DFT results

- an adlayer of CN on Si-terminated NiSi2(111), 1.15 nm² cell: r²SCAN+rVV10//rev-vdW-DF2 (remark: not checked against measurements; the surface itself rearranges; may be far too high, as forms that rebuild the surface were set aside) adlayer energy of formation normalized per adsorbate, 15.6 adsorbates per nm², reference gases CH4, NH3 and H2 3.32 eV
- CH3C adlayer on the Ru(10-11) surface, 0.93 nm² cell: RPBE//rev-vdW-DF2 average formation energy per adsorbed species at 1.1 per square nanometre, relative to CH4 and H2 in the gas phase 1.20 eV, average formation energy per adsorbed species at 3.2 per square nanometre, relative to CH4 and H2 in the gas phase 1.26 eV, average formation energy per adsorbed species at 4.3 per square nanometre, relative to CH4 and H2 in the gas phase 1.37 eV, average formation energy per adsorbed species at 5.4 per square nanometre, relative to CH4 and H2 in the gas phase 1.48 eV, average formation energy per adsorbed species at 6.5 per square nanometre, relative to CH4 and H2 in the gas phase 1.54 eV, average formation energy per adsorbed species at 7.6 per square nanometre, relative to CH4 and H2 in the gas phase 1.65 eV
- SiCl adlayer on the Si-terminated (10-11) surface of hexagonal MoSi2, 1.07 nm² cell: r²SCAN+rVV10//rev-vdW-DF2 (remark: not checked against measurements) adlayer energy of formation normalized per adsorbate, 0.9 adsorbates per nm², reference gases SiH4, HCl and H2 -1.77 eV, adlayer energy of formation normalized per adsorbate, 1.9 adsorbates per nm², reference gases SiH4, HCl and H2 -1.80 eV, adlayer energy of formation normalized per adsorbate, 2.8 adsorbates per nm², reference gases SiH4, HCl and H2 -1.83 eV, adlayer energy of formation normalized per adsorbate, 3.7 adsorbates per nm², reference gases SiH4, HCl and H2 -1.74 eV, adlayer energy of formation normalized per adsorbate, 4.7 adsorbates per nm², reference gases SiH4, HCl and H2 -1.67 eV, adlayer energy of formation normalized per adsorbate, 5.6 adsorbates per nm², reference gases SiH4, HCl and H2 -1.62 eV
- adlayer of acac on the Co/Si-terminated CoSi2(110) surface, 1.21 nm² cell, acac: acetylacetonate: optB88-vdW//rev-vdW-DF2 (remark: not checked against measurements; the surface itself rearranges; at best metastable in rev-vdW-DF2; a forced packing, past saturation) adlayer energy of formation normalized per adsorbate, 5.8 adsorbates per nm², reference gases CH4, H2O and H2 5.21 eV